At the r²SCAN+rVV10 level, the reaction Si-O + CH3OH → Si-OCH3 + H-O of one molecule with one Si-O bond in amorphous SiO2 with one OH group per six Si atoms (Si36O75H6 model) (a single typical 1.61 Å bond between the attacked Si (bound to 4 O) and the leaving O (bound to 2 Si, bond angle 156°)) (remark: this method missed its lab check on reaction energies; the glass is a bond-switching model) shows a Gibbs free energy of reaction at 25 °C with each gas at 1 bar of 1.22 eV, a Gibbs free energy of reaction at 400 °C with each gas at 1 bar of 1.88 eV and a Gibbs free energy of reaction at 900 °C with each gas at 1 bar of 2.72 eV.
According to HSE06 on r²SCAN geometries, an O atom (bonded to 4 In; 3.99 Å from the defect) at interstitial H (charge +1; as a hydroxyl; nearest metals Zn at 2.4 Å, Ga at 2.5 Å, In at 2.6 Å, In at 2.8 Å and In at 2.9 Å) in amorphous InGaZnO_x (In/Ga/Zn molar ratio 4/1/1) (remark: such values missed their lab check; a learned potential made the glass) has a ¹⁷O quadrupolar coupling constant C_Q of 2.24 MHz.
According to RPBE//rev-vdW-DF2, the reaction Ni(CO)4* → Ni(CO)3* + CO* on Al/Ni-terminated NiAl(110) precovered with 2.1 CH3CH(CH2)CH3 per nm² (0.94 nm² cell) (remark: no saddle, as the path falls straight to the products; the top lies below the separated reactants or products) has an apparent barrier along the proposed path, referenced to the gas-phase reactant of 0.36 eV.
At the HSE06 on r²SCAN geometries level, an O atom (neighbours Ga at 1.86 Å (which has 4 O), Ga at 1.94 Å (4 O), Zn at 2.07 Å (5 O), In at 2.35 Å (6 O); 3.4 Å from the defect) at an O vacancy holding one H (charge -1; as H on metal; the missing O was bonded to 1 In and 2 Ga; nearest metals In at 1.8 Å, Ga at 1.8 Å, Ga at 2.4 Å, Ga at 3.2 Å and Ga at 3.3 Å) in amorphous InGaZnO_x (In/Ga/Zn molar ratio 1/4/1) (remark: such values missed their lab check; a learned potential made the glass; metals trap two of the electrons, and in HSE06 such forms are almost never as stable as charge +1) shows a ¹⁷O quadrupolar coupling constant C_Q of 2.96 MHz and a η_Q of 0.45.
At the DD-RSH-CAM level, the W_{In} defect in ordered In0.25Al0.75P (P-43m, #215) (chemically ordered alloy) shows a zero-phonon transition energy for hole capture by the q = 0 defect of 1.60 eV, a lattice reorganization energy λ (h⁺ capture, initial q = 0) of 0.20 eV, an average phonon energy for hole capture in charge state 0 of 41 meV, a Huang–Rhys factor S (lower bound, hole capture, q = 0) of 4.8, a ΔE_b (classical, nonradiative hole capture, q = 0) of 2.47 eV and a PL peak position for radiative hole capture by the 0 charge state of 1.40 eV.
According to HSE06 on r²SCAN geometries, an In atom (bonded to 5 O at 2.05 to 2.18 Å) in amorphous InGaZnO_x (In/Ga/Zn molar ratio 3/2/1) (sample 6, generated by quenching, no defect introduced) (remark: such values missed their lab check, which had only other elements; a learned potential made the glass) has a quadrupole coupling constant C_Q of ¹¹⁵In of 153 MHz.
At the r²SCAN+rVV10//rev-vdW-DF2 level, the dissociation of adsorbed SiH3CH3 into adsorbed CH3 and SiH3 on Si-terminated NbSi2(10-12) with 6.5 preadsorbed Br atoms per nm² (simulation cell of 1.53 nm² in the surface plane) (remark: the same calculation in rev-vdW-DF2 missed its lab check on clean surfaces' barriers; the surface itself rearranges; the layer rearranges into a higher form than its reference, and a lower one may exist; the clean surface was searched harder than the layer; it binds differently on the clean surface) shows a coverage-induced shift of the transition-state energy from its clean-surface value, both relative to the gas phase of 1.18 eV.
At the DFT (PBEsol) level, the band of the O-H stretch of OH bonded to Ga (one mode per cell) at the reacting site after the step O-MoO2Cl* + H2O → O-MoO2(OH)* + HCl (earlier: MoO2Cl2 binds at O-H and loses Cl as HCl) on amorphous InGaZnO4 surface carrying 6.9 × 10¹⁴ OH/cm² (lateral cell size 1.2 nm²) (remark: not checked against measurements; one small patch, and a learned potential made the glass; the product may have lower forms) shows an infrared intensity I_⊥ (per cell, field perpendicular to the surface plane) of 18 km/mol.